Simulation summary

| crystal | functional | remark | reaction energy with each species adsorbed separately [eV] |
|---|---|---|---|
| CH2N* dissociating to CH2* + N* on Al/Cu-terminated η2-CuAl(001) (b < c < a) | optB88-vdW//rev-vdW-DF2 | not checked against measurements | -0.04 |